rhombohedral Ti2Se3 [#148] by WC (remark: doubtful: it includes the strain energy of another functional's geometry) -> formation energy from the elements -1.22 eV/atom
rhombohedral ZrSHCl [#160] by DD-RSH-CAM -> computed maximum bandgap in the neighbourhood of the Fermi energy 3.291 eV, computed HOMO-LUMO energy gap ΔE_HL 3.291 eV
tetragonal La2FeAlO6 [#87] by r2SCAN meta-GGA (remark: not the ground state) -> directionally averaged hole effective mass (harmonic mean) 1.542 m₀, maximum local spin moment 4.037 μ_B
orthorhombic In5NAs4 [#44], mercury-for-indium substitution (next to 2 N), 1 in every 15 substituted by r2SCAN meta-GGA -> D(E) averaged from about 0.4 eV below to about 0.4 eV above E_F 0.261 states/eV per atom
monoclinic ordered HfS1.5Se0.5 [#6], ultrathin sheet, 2 ML by r2SCAN+D3(BJ) -> electron effective mass 0.44 m₀
Zr3InCN [P-3m1] by HSE03 -> D(E) averaged from about 0.4 eV below to about 0.4 eV above E_F 0.330 states/eV per atom
Al2Te2ClI [Cm], Hg substituting for Al (next to 1 Cl), 1 in 12 by r2SCAN+D3(BJ) -> unit-cell parameter a 15.93 Å, lattice parameter b 4.112 Å, unit-cell parameter c 6.382 Å, average nearest-neighbor distance at the doped site 2.399 Å, lattice volume change on a per-atom basis 0.197 %
tetragonal Ba2CuBiO6 [#139], neutral missing bismuth atom, 40-atom host supercell by GGA-PBEsol (remark: doubtful: the moment doesn't fit the electron count, so bands are partly filled on this k-mesh) -> net spin magnetization integrated over the cell 1.597 μ_B, maximum local spin moment 0.237 μ_B